Calculated properties

- Si3C (P-4m2), +0.8% biaxial strain in the (001) plane: GFN1-xTB (tight binding) electronic density of states near the Fermi level (within about 0.2 eV) 0.138 states/eV per atom, strain energy 1.218 meV per atom, average of the two in-plane principal stresses (tension taken as positive) 1.579 GPa
- tetragonal RbNaGa$_2$Si$_2$ (P4mm, No. 99), lattice parameters set to RbNaAl$_2$Si$_2$ values: r2SCAN (remark: doubtful) electronic density of states near the Fermi level (within about 0.2 eV) 0.121 states/eV per atom
- VMnGa (I4mm), +1.5% uniaxial strain along [001], other dimensions held: MN15-L electronic density of states near the Fermi level (within about 0.2 eV) 0.934 states/eV per atom, average v$_F$ 2.463 10⁵ m/s
- cubic TaTiW$_2$ (Fm$\bar{3}$m, No. 225): r2SCAN electronic density of states near the Fermi level (within about 0.2 eV) 1.139 states/eV per atom, average v$_F$ 5.500 10⁵ m/s, unscreened plasma energy averaged over polarisation directions 8.160 eV, orientationally averaged ρλ figure of merit 4.796 10⁻¹⁶ Ω m²
- rhombohedral In$_4$PSb$_3$ (R3m, No. 160): LDA electronic density of states near the Fermi level (within about 0.2 eV) 0.050 states/eV per atom
- cubic Ba$_2$TiFeO$_6$ (Fm$\bar{3}$m, No. 225): LDA electronic density of states near the Fermi level (within about 0.2 eV) 0.298 states/eV per atom, spin polarization near E$_F$ 14.79 %, maximum atom-resolved spin moment 2.781 μB
- SrPdNi (Imma): LDA electronic density of states near the Fermi level (within about 0.2 eV) 0.697 states/eV per atom
- orthorhombic Ti$_3$HfC$_3$N (Amm2, No. 38), lattice parameters set to Ti$_3$NbC$_3$N values: HSE06 electronic density of states near the Fermi level (within about 0.2 eV) 0.159 states/eV per atom
- orthorhombic Sc$_2$ZrN$_2$ (Immm, No. 71): r2SCAN+rVV10 electronic density of states near the Fermi level (within about 0.2 eV) 0.501 states/eV per atom
- In2SnPb (I-4m2), -1% uniaxial strain along [010]: PBEsol electronic density of states near the Fermi level (within about 0.2 eV) 0.532 states/eV per atom
- W3Mn (Cmmm): r2SCAN+rVV10 electronic density of states near the Fermi level (within about 0.2 eV) 0.611 states/eV per atom, average v$_F$ 4.846 10⁵ m/s, spin polarization near E$_F$ -3.53 %, maximum atom-resolved spin moment 2.805 μB
- hexagonal CoSe (P6$_3$/mmc, No. 194): PBEsol electronic density of states near the Fermi level (within about 0.2 eV) 0.910 states/eV per atom, unscreened plasma energy averaged over polarisation directions 5.285 eV, in-plane Drude plasma frequency 4.679 eV, Drude ħω_p (c-axis component) 6.326 eV, orientationally averaged ρλ figure of merit 7.767 10⁻¹⁶ Ω m², in-plane ρλ product 9.395 10⁻¹⁶ Ω m²